* organosilicate glass (SiCOH) with one methyl group to three Si (modelled as Si30C10O55H30), reaction Si-O + H2S → Si-SH + H-O of one molecule with one Si-O bond, at one 1.62 Å bond picked as typical, with the attacked Si bonded to 4 O, and the leaving O to 2 Si at an angle of 136° to the bond, at the transition state: r2SCAN+rVV10 (remark: the glass is a bond-switching model; the highest of 2 saddles) distance between the attacked Si and the leaving O 2.25 angstrom, distance of the molecule's sulfur atom from the attacked silicon atom 2.22 angstrom, distance between the attacking molecule's sulfur and the transferring hydrogen 2.06 angstrom, r(leaving O···transferred H) 0.99 angstrom
* F-doped silicon oxide (SiOF) with 7 at.% F (amorphous Si₃₆F₈O₆₈ model), reaction Si-O + HBr → Si-Br + H-O of one molecule with one Si-O bond, at a single Si–O bond (length 1.63 Å) picked for a low-lying product, the Si attacked having 4 O bonded and the O leaving having 2 Si, angled 128° to the bond, molecule beside it, pre-reaction: r2SCAN+rVV10 (remark: the glass is a bond-switching model) distance between the attacked Si and the leaving O 1.63 angstrom, distance of the molecule's bromine atom from the attacked silicon atom 3.76 angstrom, distance between the attacking molecule's bromine and the transferring hydrogen 1.42 angstrom, r(leaving O···transferred H) 3.61 angstrom
* borophosphosilicate glass with three B and two P to 14 Si (modelled as Si28B6P4O75), reaction Si-O + CH3OH → Si-OCH3 + H-O of one molecule with one Si-O bond, at one 1.66 Å bond picked for a low transition state, with the attacked Si bonded to 4 O, and the leaving O to 1 P and 1 Si at an angle of 123° to the bond, with the molecule beside it, before it reacts: r2SCAN+rVV10 (remark: the glass is a bond-switching model; other bonds change too) distance between the attacked Si and the leaving O 1.66 angstrom, distance of the molecule's oxygen atom from the attacked silicon atom 3.43 angstrom, distance between the attacking molecule's oxygen and the transferring hydrogen 0.98 angstrom, r(leaving O···transferred H) 3.79 angstrom